{"compound": "SiO2", "space_group": "P3121", "system": "low-quartz structure, stretched by the same strain along both in-plane axes of (11-20), thickness free to change", "method": "RPBE", "mean in-plane true stress σ∥ (biaxial ε = 8%) [GPa]": 14.9, "mean in-plane true stress σ∥ (biaxial ε = 10%) [GPa]": 18.7, "mean in-plane true stress σ∥ (biaxial ε = 12%) [GPa]": 22.2, "mean in-plane true stress σ∥ (biaxial ε = 14%) [GPa]": 25.5, "mean in-plane true stress σ∥ (biaxial ε = 16%) [GPa]": 28.6, "mean in-plane true stress σ∥ (biaxial ε = 18%) [GPa]": 31.4}
{"compound": "amorphous InGaZnO4 quenched at 3 K/ps", "system": "O atom (bonded to 1 In and 2 Ga; to 2 In and 1 Ga without the defect; 3.96 Å from the defect) at an O vacancy (charge +2; the missing O was bonded to 2 In, 1 Ga and 1 Zn; nearest metals Zn at 2.0 Å, In at 2.4 Å, Ga at 2.6 Å, In at 2.8 Å and Zn at 3.2 Å)", "method": "r2SCAN", "remark": "such values missed their lab check; a learned potential made the glass", "¹⁷O quadrupolar coupling constant C_Q [MHz]": 3.49, "EFG asymmetry parameter η": 0.52}